| Formula | Space group | Case | Functional | Result |
|---|---|---|---|---|
| CsLiPtF6 | P312 | on the lattice of RbLiPtF6 | r²SCAN | lowest optical phonon at the zone centre (negative if imaginary) 50.33 cm⁻¹; mean electronic relative permittivity 2.299; long-wavelength refractive index (mean over directions) 1.516; birefringence (extraordinary less ordinary index) -0.018 |
| ordered Ga0.5Al0.5As0.5Sb0.5 | R3m | under biaxial strain of -2% in the (0001) plane | N12-SX | calculated smallest direct gap 0.338 eV |